| crystal | space group | case | functional | remark | result |
|---|---|---|---|---|---|
| hcp hafnium | - | [0001]–[11-20] shear strain: +3% | DFT-r2SCAN | doubtful | mean Fermi velocity ⟨vF⟩ 4.238 10⁵ m/s |
| L12 Pt3Ag | - | - | DFT-r2SCAN | - | mean Fermi velocity ⟨vF⟩ 4.386 10⁵ m/s; Drude ħω_p (rms average over x, y and z) 6.532 eV; orientationally averaged ρλ figure of merit 7.010 10⁻¹⁶ Ω m² |
| Ni3Si (trinickel silicide) | Pm-3m, cubic | - | AM05 | - | mean Fermi velocity ⟨vF⟩ 1.662 10⁵ m/s |
| B2 PdCu | Pm-3m | -2% uniaxial strain along [110] | DFT-r2SCAN | - | mean Fermi velocity ⟨vF⟩ 4.180 10⁵ m/s; Drude ħω_p (rms average over x, y and z) 5.953 eV; orientationally averaged ρλ figure of merit 9.981 10⁻¹⁶ Ω m²; energy difference ΔE with respect to the unstrained lattice 2.048 meV atom⁻¹; uniaxial stress σ (positive in tension) -2.283 GPa |
| delafossite PtCoO2 | - | (0001) in-plane biaxial strain of +1.5% | DFT-PBEsol | - | mean Fermi velocity ⟨vF⟩ 6.195 10⁵ m/s |
| D022 vanadium trialuminide | I4/mmm, tetragonal | under uniaxial strain of +1.5% in the [110] direction | r²SCAN+D3(BJ)-ATM | - | mean Fermi velocity ⟨vF⟩ 2.234 10⁵ m/s; energy difference ΔE with respect to the unstrained lattice 3.105 meV atom⁻¹; uniaxial stress σ (positive in tension) 4.536 GPa |
| CsCl-type PdMg | Pm-3m | - | DFT-r2SCAN | doubtful | mean Fermi velocity ⟨vF⟩ 6.839 10⁵ m/s |
| TiTaAl2 | P4/mmm, tetragonal | - | DFT (LDA) | doubtful | mean Fermi velocity ⟨vF⟩ 3.927 10⁵ m/s |
| TiAl3 (titanium trialuminide) | P4/mmm, tetragonal | at the lattice parameters of CoAl3 | DFT (LDA) | doubtful | mean Fermi velocity ⟨vF⟩ 3.767 10⁵ m/s |
| AuCu2In | P3m1 | - | DFT-PBEsol | doubtful | mean Fermi velocity ⟨vF⟩ 8.827 10⁵ m/s |
| RuCu2Al | F-43m, cubic | at the lattice parameters of NiCu2Al | DFT-PBEsol | - | mean Fermi velocity ⟨vF⟩ 5.556 10⁵ m/s; Drude ħω_p (rms average over x, y and z) 5.004 eV; orientationally averaged ρλ figure of merit 12.48 10⁻¹⁶ Ω m² |
| SnSb (tin antimonide) | Fm-3m, cubic | at the lattice parameters of SnAs | DFT-PBEsol | - | mean Fermi velocity ⟨vF⟩ 15.71 10⁵ m/s; Drude ħω_p (rms average over x, y and z) 9.803 eV; orientationally averaged ρλ figure of merit 8.374 10⁻¹⁶ Ω m² |